Computed values

HSE06 run on Ba3PtAu2Sb3 [R32] finished: lowest optical phonon frequency at Γ (imaginary shown as negative) = 49.53 cm⁻¹
HSE06 run on AlRuGa [Cmcm, No. 63] (remark: doubtful) finished: calculated minimum direct energy gap = 0.789 eV
PBEsol run on Al4PBiSb2 [P-4m2, No. 115] finished: elastic Debye temperature θD = 283.3 K
MS2 run on Ag2PbSTe2 [Cmc21] finished: calculated band gap = 0.00 eV